Within hybrid DFT (HSE06), the C_B-Si_B associate in h-boron nitride (at the measured lattice, charge +1, spin 1/2, about C1 symmetry) is found to have a total spin-up minus spin-down population of the B atoms of 0.08 electrons, a total spin-up minus spin-down population of the C atoms of 0.03 electrons, a total spin-up minus spin-down population of the N atoms of 0.32 electrons and a total spin-up minus spin-down population of the Si atoms of 0.57 electrons.